Q: What does DFT (r2SCAN) give for Ag1 Pd1 Rh2 Sc4 [R-3m]?
A: The mean Bader atomic volume of scandium is 10.8 Å^3, the mean Bader atomic volume of rhodium is 25.9 Å^3, the mean Bader atomic volume of palladium is 23.6 Å^3 and the mean Bader atomic volume of silver is 22.9 Å^3.